According to DFT (r2SCAN), Ca2Ga3Al (P-6m2) has an average volume per atom of 23 Å^3/atom.